Simulation summary

| compound | symmetry | system | experimental value | theory | remark | result |
|---|---|---|---|---|---|---|
| wurtzite GaP | P63mc | +2.4% uniaxial strain along [11-20], other dimensions held | unstrained GaP (F-43m): static permittivity 11.15 (single crystal) | PBEsol | doubtful | static k value 13 |
| δ-HfN | - | (111) plane strained biaxially by +1.2% | - | PBE | doubtful | strain energy per atom 4.346 meV/atom |